Simulation summary

1. NbNiAl2 [#139]: DFT-PBE density 5.819 g/cm³, mean distance to the nearest neighbour 2.675 Å, lattice constant a 4.488 Å, lattice constant c 5.825 Å, mean distance from the Nb site to its 8 nearest neighbours 2.675 Å
2. Sn2PbSi [#156]: DFT-PBEsol density 6.150 g/cm³, mean distance to the nearest neighbour 2.671 Å, lattice constant a 4.465 Å, lattice constant c 14.79 Å, mean distance from the Pb site to its 4 nearest neighbours 2.800 Å